[DFT (PBE)] HfSn3S8, nanosheet, +1% biaxial strain in its plane: E_strain = 1.920 meV per atom, average in-plane stress σ2D (+ tensile, − compressive) = 0.792 N/m
[DFT (PBEsol)] WSSe, nanosheet, +2.4% biaxial strain in its plane: E_strain = 16.80 meV per atom, average in-plane stress σ2D (+ tensile, − compressive) = 3.675 N/m
[MACE-MPA-0 (machine-learned potential)] TaSe2, nanosheet, -0.75% uniaxial strain along a shortest lattice vector: E_strain = 0.417 meV per atom, in-plane uniaxial stress (+ tensile, − compressive) = -0.512 N/m
[PET-OMat-S (machine-learned potential)] Bi2Mn2O3Se2 (I4/mmm, #139), +1% uniaxial strain along [100] (remark: not the ground state): E_strain = 0.511 meV per atom, uniaxial stress (tension positive) = 0.902 GPa
[MACE-MPA-0 (machine-learned potential)] HfGeSi2O8 (I-4m2, #119), -3% biaxial strain in the (001) plane: E_strain = 24.23 meV per atom, mean in-plane stress σ∥ (positive = tensile) = -13.33 GPa
[DFT (PBEsol)] SnSi11 (C222, #21), +0.75% biaxial strain in the (001) plane (remark: doubtful): E_strain = 1.359 meV per atom
[DFT (PBEsol)] ZnSiN2 (P3m1), +1.2% biaxial strain in the (0001) plane: E_strain = 3.583 meV per atom, mean in-plane stress σ∥ (positive = tensile) = 4.646 GPa
[PET-OMat-S (machine-learned potential)] PtNi3Si4 (R3, #146), -4.5% biaxial strain in the (0001) plane, other dimensions held: E_strain = 68.36 meV per atom, mean in-plane stress σ∥ (positive = tensile) = -22.07 GPa
[MACE-MPA-0 (machine-learned potential)] Sr2RuNbO6 (I4/m), -1% biaxial strain in the (001) plane: E_strain = 1.752 meV per atom, mean in-plane stress σ∥ (positive = tensile) = -2.186 GPa
[PET-MAD-S 1.6 (machine-learned potential)] ordered Hf0.5Zr0.5SeTe, nanosheet, +2% uniaxial strain along a shortest lattice vector: E_strain = 2.713 meV per atom, in-plane uniaxial stress (+ tensile, − compressive) = 0.998 N/m
[GFN1-xTB (tight binding)] Si2CGe (I-42d), +2% biaxial strain in the (001) plane: E_strain = 7.000 meV per atom, mean in-plane stress σ∥ (positive = tensile) = 3.418 GPa
[MACE-MPA-0 (machine-learned potential)] CdB2ZrO6 (R-3, #148), +2% biaxial strain in the (0001) plane, other dimensions held: E_strain = 9.413 meV per atom, mean in-plane stress σ∥ (positive = tensile) = 6.305 GPa
[GFN1-xTB (tight binding)] WS2 (P63/mmc, #194), +1.2% biaxial strain in the (0001) plane: E_strain = 3.556 meV per atom, mean in-plane stress σ∥ (positive = tensile) = 2.728 GPa
[PET-OMat-S (machine-learned potential)] NbMo5N6 (C2/m, #12), +3% uniaxial strain along [001], other dimensions held: E_strain = 18.79 meV per atom, uniaxial stress (tension positive) = 18.92 GPa
[DFT (PBE)] ordered CdSe0.25Te0.75 (P3m1, #156), -1% biaxial strain in the (0001) plane: E_strain = 1.495 meV per atom, mean in-plane stress σ∥ (positive = tensile) = -0.672 GPa
[rev-vdW-DF2] 1T-PtS2 (P-3m1, #164), -2.4% biaxial strain in the (0001) plane: E_strain = 13.68 meV per atom, mean in-plane stress σ∥ (positive = tensile) = -4.898 GPa
[PET-MAD-S 1.6 (machine-learned potential)] TiSnSe4 (Imma), -2.25% biaxial strain in the (001) plane: E_strain = 5.731 meV per atom, mean in-plane stress σ∥ (positive = tensile) = -1.721 GPa
[MACE-MPA-0 (machine-learned potential)] Li2Fe3TeO8 (P63mc, #186), +2.25% biaxial strain in the (0001) plane: E_strain = 7.165 meV per atom, mean in-plane stress σ∥ (positive = tensile) = 4.466 GPa
[GFN1-xTB (tight binding)] ordered Ge0.7Si0.3 (R3m, #160), -0.8% biaxial strain in the (10-10) plane: E_strain = 1.328 meV per atom, mean in-plane stress σ∥ (positive = tensile) = -1.129 GPa
[DFT (PBEsol)] ordered Al0.75In0.25P (P-43m, #215), +1% uniaxial strain along [001], other dimensions held: E_strain = 0.731 meV per atom, uniaxial stress (tension positive) = 1.183 GPa
[PET-MAD-S 1.6 (machine-learned potential)] PdSe2 (Pa-3), +0.8% biaxial strain in the (111) plane: E_strain = 0.843 meV per atom, mean in-plane stress σ∥ (positive = tensile) = 0.823 GPa
[rigid-ion Morse (force field)] Ba2ZrSnO6 (P4/mmm, #123), +1% biaxial strain in the (001) plane: E_strain = 3.147 meV per atom, mean in-plane stress σ∥ (positive = tensile) = 3.405 GPa
[rigid-ion Morse (force field)] rutile GeO2, -3.6% uniaxial strain along [001], other dimensions held: E_strain = 24.00 meV per atom, uniaxial stress (tension positive) = -23.76 GPa
[DFT (PBEsol)] 4H-Ge, +1.5% biaxial strain in the (10-10) plane: E_strain = 4.878 meV per atom, mean in-plane stress σ∥ (positive = tensile) = 2.212 GPa
[DFT (PBEsol)] ordered Sc0.5In0.5N (R-3m, #166), +1.5% biaxial strain in the (0001) plane: E_strain = 6.865 meV per atom, mean in-plane stress σ∥ (positive = tensile) = 6.231 GPa
[Tersoff (force field)] ordered Si0.125Ge0.875 (Cm, #8), -2% biaxial strain in the (010) plane: E_strain = 10.37 meV per atom, mean in-plane stress σ∥ (positive = tensile) = -3.846 GPa
[rigid-ion Morse (force field)] ordered Zr0.25Ti0.75O2 (C222, #21), +2.4% biaxial strain in the (100) plane: E_strain = 11.66 meV per atom, mean in-plane stress σ∥ (positive = tensile) = 6.266 GPa
[DFT (PBE)] InBNP (P3m1, #156), -2.4% biaxial strain in the (0001) plane: E_strain = 15.70 meV per atom, mean in-plane stress σ∥ (positive = tensile) = -7.625 GPa
[PET-MAD-S 1.6+D3(BJ) (machine-learned potential)] ZrSn3S4Se4 (P3m1), -1.2% biaxial strain in the (0001) plane: E_strain = 3.276 meV per atom, mean in-plane stress σ∥ (positive = tensile) = -1.781 GPa
[MACE-MPA-0 (machine-learned potential)] ZnGeN2 (P21/c), -1.5% biaxial strain in the (001) plane: E_strain = 4.817 meV per atom, mean in-plane stress σ∥ (positive = tensile) = -4.195 GPa
[SevenNet-l3i5+D3(BJ) (machine-learned potential)] BiSb3Te6 (R3m), +0.5% uniaxial strain along [1-100]: E_strain = 0.087 meV per atom, uniaxial stress (tension positive) = 0.171 GPa
[SevenNet-l3i5 (machine-learned potential)] BaSrHf2O6 (P4/mmm), +2% uniaxial strain along [001], other dimensions held: E_strain = 5.436 meV per atom, uniaxial stress (tension positive) = 5.786 GPa